{"formula": "monoclinic HfO2", "sg": "P21/c", "case": "Sc on Hf's site next to interstitial Li, charge +1, spin 1/2, about C1 symmetry, nucleus: Sc with 7 O at 2.04 to 2.27 Å and 1 Li at 2.43 Å, part of the defect, 2.19 Å from the atom with the most spin", "xc": "DD-PBE0 on HSE06 geometries", "spin density integrated over the atom's Voronoi cell [electrons]": -0.011}
{"formula": "rutile titanium dioxide", "case": "Os incorporated on the Ti sublattice, charge -1, spin 1/2, about C2h symmetry, nucleus: Ti with 6 O at 1.87 to 2.05 Å, 2.84 Å from the atom with the most spin, mean of 2 alike", "xc": "DD-PBE0 on HSE06 geometries", "spin density integrated over the atom's Voronoi cell [electrons]": -0.007}
{"formula": "4H-silicon carbide", "sg": "P6_3mc, #186", "case": "vanadium incorporated on the Si sublattice neighboring a H interstitial defect, 4H polytype, charge 0, spin 1, on the quasi-cubic site of Si, about Cs symmetry, nucleus: Si with 4 C at 1.84 to 1.89 Å, 3.12 Å from the atom with the most spin, mean of 2 alike", "xc": "r2SCAN on HSE06 geometries", "spin density integrated over the atom's Voronoi cell [electrons]": 0.007}
{"formula": "indium phosphide", "case": "H interstitial defect, charge 0, spin 1/2, about C3v symmetry, nucleus: P with 1 H at 1.46 Å and 3 In at 2.57 Å, 3.02 Å from the atom with the most spin", "xc": "HSE06", "remark": "this charge is never the stable one", "spin density integrated over the atom's Voronoi cell [electrons]": 0.083, "spin-up minus spin-down s occupation in the atom's PAW sphere [electrons]": 0.012, "site-projected net spin of p character (PAW sphere) [electrons]": -0.021, "Nd↑ − Nd↓ in the atom's PAW sphere [electrons]": 0.027}
{"formula": "tetragonal SrTiO3", "sg": "I4/mcm", "case": "Cr on Ti's site, charge +1, spin 1/2, about C1 symmetry, nucleus: Ti with 6 O at 1.83 to 2.09 Å, 3.94 Å from the atom with the most spin", "xc": "HSE06", "remark": "some of the distortion may be the host's own", "spin density integrated over the atom's Voronoi cell [electrons]": 0.001, "Nd↑ − Nd↓ in the atom's PAW sphere [electrons]": 0.001}
{"formula": "gallium nitride", "case": "Li incorporated on the Ga sublattice neighboring Mn incorporated on the Ga sublattice, charge -2, spin 2, about Cs symmetry, nucleus: Mn with 4 N at 1.85 to 2.04 Å, part of the defect and with the most spin", "xc": "HSE06", "spin density integrated over the atom's Voronoi cell [electrons]": 3.878, "spin-up minus spin-down s occupation in the atom's PAW sphere [electrons]": 0.023, "site-projected net spin of p character (PAW sphere) [electrons]": 0.059, "Nd↑ − Nd↓ in the atom's PAW sphere [electrons]": 3.697}
{"formula": "aluminum nitride", "case": "Sb incorporated on the N sublattice, charge -1, spin 1/2, about Cs symmetry, nucleus: Al with 4 N at 1.86 to 1.90 Å, 4.92 Å from the atom with the most spin, mean of 2 alike", "xc": "PBEsol on HSE06 geometries", "spin density integrated over the atom's Voronoi cell [electrons]": 0.012}
{"formula": "germanium", "case": "substitutional Mg impurity, at the measured lattice, charge -1, spin 1/2, about Cs symmetry, nucleus: Ge with 3 Ge at 2.42 to 2.44 Å and 1 Mg at 2.51 Å, 4.17 Å from the atom with the most spin, mean of 2 alike", "xc": "HSE06", "remark": "not fully relaxed; probably depends on the cell's size; sensitive to the k-mesh", "spin density integrated over the atom's Voronoi cell [electrons]": 0.034, "spin-up minus spin-down s occupation in the atom's PAW sphere [electrons]": 0.002, "site-projected net spin of p character (PAW sphere) [electrons]": 0.020, "Nd↑ − Nd↓ in the atom's PAW sphere [electrons]": 0.001}
{"formula": "HZO", "sg": "Pc, #7", "case": "W incorporated on the Hf sublattice neighboring Y incorporated on the Hf sublattice, polar orthorhombic phase, Hf and Zr in alternate (001) planes, charge 0, spin 1/2, about C1 symmetry, nucleus: Hf with 7 O at 2.08 to 2.22 Å, 3.75 Å from the atom with the most spin", "xc": "DD-PBE0 on HSE06 geometries", "spin density integrated over the atom's Voronoi cell [electrons]": 0.002}
{"formula": "A-type lanthanum oxide", "case": "Zn incorporated on the La sublattice, charge 0, spin 1/2, about Cs symmetry, nucleus: La with 7 O at 2.31 to 2.70 Å, 2.7 Å from the atom with the most spin", "xc": "r2SCAN on HSE06 geometries", "remark": "a lower, rearranged state exists", "spin density integrated over the atom's Voronoi cell [electrons]": 0.010}
{"formula": "bixbyite indium oxide", "case": "Os incorporated on the In sublattice, charge +2, spin 3/2, on the In site with 6 O at a mean 2.18 Å, about S6 symmetry, nucleus: Os with 6 O at 1.97 to 1.98 Å, part of the defect and with the most spin", "xc": "HSE06", "spin density integrated over the atom's Voronoi cell [electrons]": 2.131, "spin-up minus spin-down s occupation in the atom's PAW sphere [electrons]": 0.127, "site-projected net spin of p character (PAW sphere) [electrons]": 0.017, "Nd↑ − Nd↓ in the atom's PAW sphere [electrons]": 2.142, "f-orbital spin population in the atom's PAW sphere [electrons]": -0.020}
{"formula": "zinc-blende GaP", "sg": "F-43m", "case": "Te on P's site next to a vacancy of Ga, charge +1, spin 3/2, about C3v symmetry, nucleus: Ga with 4 P at 2.35 to 2.36 Å, 2.35 Å from the atom with the most spin, mean of 6 alike", "xc": "r2SCAN on HSE06 geometries", "remark": "the ground state is unsure", "spin density integrated over the atom's Voronoi cell [electrons]": 0.005}